Calculated properties

With HSE06 hybrid DFT, we obtain for Zr2CrTi3 (P63/mmc, no. 194) a formation enthalpy of 0.28 eV atom⁻¹.
With DFT (PBEsol), we obtain for Ca3Zn3Cd (Imm2, no. 44) a formation enthalpy of -0.23 eV atom⁻¹.
Calculations on Cs2VF4 (I4/mmm, no. 139) with DFT (PBEsol) (remark: not the ground state) yield a formation enthalpy of -2.63 eV atom⁻¹.
With DFT (PBEsol), we obtain for AgCuF3 (Pnma, no. 62) a formation enthalpy of -1.23 eV atom⁻¹.
Calculations on Ba2Zn7Al (P-4m2, no. 115) with r²SCAN+SOC yield a formation enthalpy of -0.21 eV atom⁻¹.
With MACE-MPA-0 (machine-learned potential), we obtain for Y2FeAl4Ga2 (I4/mmm) a formation enthalpy of -0.48 eV atom⁻¹.
Calculations on Hf6Zr2N (Fm-3m, no. 225) with vdW-DF3-opt2 (remark: doubtful: it includes the strain energy of another functional's geometry) yield a formation enthalpy of -0.41 eV atom⁻¹.
With HSE06 hybrid DFT, we obtain for In3GaPSb3 (Cm, no. 8) (remark: doubtful: it includes the strain energy of another functional's geometry) a formation enthalpy of -0.24 eV atom⁻¹.
With DFT (PBEsol), we obtain for Y2FeIrGa4 (Amm2, no. 38) (remark: not the ground state) a formation enthalpy of -0.60 eV atom⁻¹.
Calculations on CuZn3Ga (Cmcm, no. 63) with rev-vdW-DF2 (remark: doubtful: it includes the strain energy of another functional's geometry) yield a formation enthalpy of -0.01 eV atom⁻¹.
Calculations on Ti5V3C2N2 (Cm, no. 8) with PET-OMat-S (machine-learned potential) yield a formation enthalpy of -0.92 eV atom⁻¹.
Calculations on a freestanding sheet of Ni2Se3S (C2/m, no. 12) (layer number N = 1) with HSE06+D3(BJ) (remark: doubtful: it includes the strain energy of another functional's geometry) yield a formation enthalpy of -0.20 eV atom⁻¹.
With TM, we obtain for InAlSe2 (P-1, no. 2) (remark: doubtful: it includes the strain energy of another functional's geometry) a formation enthalpy of -0.63 eV atom⁻¹.
Calculations on Sn4RuP4 (P1) with DFT-LDA (remark: doubtful: it includes the strain energy of another functional's geometry) yield a formation enthalpy of -0.15 eV atom⁻¹.
With r²SCAN+rVV10, we obtain for a freestanding sheet of Li2HOCl (P4mm, no. 99) (layer number N = 1) (remark: doubtful: it includes the strain energy of another functional's geometry) a formation enthalpy of -1.75 eV atom⁻¹.
With r2SCAN meta-GGA, we obtain for Cs2CaI2Cl2 (I4/mmm, no. 139) a formation enthalpy of -2.16 eV atom⁻¹.
With r2SCAN meta-GGA, we obtain for YPdBC (P4/nmm, no. 129) a formation enthalpy of -0.67 eV atom⁻¹.
Calculations on Mn4CoAl5 (P4/mmm, no. 123) with r2SCAN meta-GGA yield a formation enthalpy of -0.36 eV atom⁻¹.
Calculations on IrNiAg5 (Cm, no. 8) with vdW-DF-C09 (remark: doubtful: it includes the strain energy of another functional's geometry) yield a formation enthalpy of 0.30 eV atom⁻¹.
With BLYP, we obtain for Ti4Fe2Ir4Pd2ZnGa3 (Fmm2) (remark: doubtful: it includes the strain energy of another functional's geometry) a formation enthalpy of -0.57 eV atom⁻¹.
Calculations on W4Cr9 (R-3m, no. 166) with r²SCAN-L (remark: doubtful: it includes the strain energy of another functional's geometry) yield a formation enthalpy of 0.13 eV atom⁻¹.
With r2SCAN meta-GGA, we obtain for CdSn4Se5 (I4/m, no. 87) a formation enthalpy of -0.45 eV atom⁻¹.
Calculations on WPO4F (C2/c, no. 15) with rMS-RPBEl (remark: doubtful: it includes the strain energy of another functional's geometry) yield a formation enthalpy of -1.73 eV atom⁻¹.
With DFT-LDA, we obtain for orthorhombic CaGeO3 perovskite (remark: doubtful: it includes the strain energy of another functional's geometry) a formation enthalpy of -2.70 eV atom⁻¹. When CaGeO3 (triclinic, P-1) is measured, the formation enthalpy is -1285.3 kJ/mol, or -2.6642 eV/atom (298 K).